DFT results

r2SCAN+SOC predicts that HfCs2Cl5F (space group I4mm) has a VB split-off energy of 0.076 eV, a magnitude of the valence-band spin splitting of 0.00 meV and a spin splitting Δ_CB of 0.00 meV. In the lab, Hf0.5Ti0.5O2 (orthorhombic, Pbcn) shows an optical gap of 3.42 eV (film, annealed, indirect allowed transition, XPS Hf:Ti 0.38:0.62, optical absorption). hybrid DFT (HSE06) predicts that ordered Hf0.5Ti0.5O2 (space group Cmmm) has a calculated smallest direct gap of 3.88 eV, a calculated band gap with SOC of 3.74 eV and a calculated lowest direct bandgap including spin-orbit interaction of 3.88 eV.